First-principles data

At the TASK level, near-interface H interstitial in nitrided SiO2/4H-SiC on the polar faces (in amorphous SiO2, 3.5 Å from interface 1 (nitrided SiO2 on Si-face 4H-SiC(0001)), bonded to 1 O for q = +1 and 1 Si for q = -1) (remark: one site in one model; shallow levels aren't counted; its depth differs with its charge) shows an equilibrium charge state for E_F = E_VBM of 4H-SiC of 1 e and a lowest-formation-energy charge state at the 4H-SiC conduction band minimum of -1 e.
According to HISS, an O vacancy close to the interface between Al2O3 and 4H-SiC(0001) (interface 1 between 4H-SiC (Si face, (0001)) and amorphous Al2O3, 5.9 Å into the Al2O3, 3 Al nearest neighbours) (remark: one site in one model; shallow levels aren't counted; includes a wider rearrangement of the stack; a lower structure may be missing) has an equilibrium charge state for E_F = E_VBM of 4H-SiC of 2 e and a lowest-formation-energy charge state at the 4H-SiC conduction band minimum of 0.00 e.